Computed values

compound; symmetry; theory; result
orthorhombic Mg3Te2Se; #71; hybrid DFT (HSE06); computed band gap 1.14 eV
rhombohedral Sc2Pd3Pt; #166; DFT (r2SCAN); mean density of states in a window of roughly ±0.2 eV centred on E_F 0.683 states/eV per atom
tetragonal NbPd2Al; #123; MACE-MPA-0 (machine-learned potential); ΔH_f -0.63 eV/atom
InAlO3; P21/m; DFT (r2SCAN); ΔH_f -2.53 eV/atom